* hexagonal Mg2Ag3Cd3 (No. 187), Au dopant on a Cd site, 1/9 substitution: r2SCAN (remark: doubtful) density of states within about 0.4 eV of the Fermi level 0.268 states/eV per atom
* hexagonal Zr5CSb3 (No. 193), Ti dopant on a Zr site (17-fold site), 1/20 substitution: mBEEF (remark: doubtful: it includes the strain energy of another functional's geometry) substitution energy 0.8 eV
* monoclinic Si8CGe7 (No. 6): r²SCAN+D3(BJ) density of states within about 0.4 eV of the Fermi level 0.056 states/eV per atom
* tetragonal TiRhPtAu (No. 119), Ga dopant on an Au site, 1/8 substitution: HSE06 substitution energy -1.9 eV